Calculated properties

Calculations on SnPb$_{2}$MgTe$_{4}$ [#10] with PET-MAD-S 1.6 (machine-learned potential) yield a formation energy per atom of -0.56 eV atom⁻¹.

With GGA-PBEsol, we obtain for MgBa$_{4}$Te$_{5}$ [#166] a formation energy per atom of -1.56 eV atom⁻¹.

Calculations on YLaLiC$_{3}$O$_{9}$F [#156] with vdW-DF2 yield a formation energy per atom of -2.56 eV atom⁻¹.

With BEEF-vdW, we obtain for As3PSe6 [Pm] a formation energy per atom of -0.06 eV atom⁻¹.

With HSE, we obtain for AlCuRhTi [#216] (remark: doubtful: it includes the strain energy of another functional's geometry) a formation energy per atom of -0.73 eV atom⁻¹.

With DFT-LDA, we obtain for CGeSi$_{6}$ [#38] (remark: doubtful: it includes the strain energy of another functional's geometry) a formation energy per atom of 0.23 eV atom⁻¹.

Calculations on thallium tantalum selenide [#217] with r²SCAN yield a formation energy per atom of -0.71 eV atom⁻¹.

Calculations on YKFr$_{2}$Br$_{6}$ [#225] with MS1 yield a formation energy per atom of -2.05 eV atom⁻¹.

With vdW-DF3-opt2, we obtain for SnGaInCdAs$_{4}$ [#82] a formation energy per atom of -0.19 eV atom⁻¹.

Calculations on Zn$_{2}$AuNiSr [#63] with AM05 yield a formation energy per atom of -0.29 eV atom⁻¹.

With SCAN+rVV10, we obtain for Cu2VTe3S [Cm] a formation energy per atom of -0.28 eV atom⁻¹.

With PET-OMAD-S (machine-learned potential), we obtain for Li2ZnAsS4 [I-42m] a formation energy per atom of -0.68 eV atom⁻¹.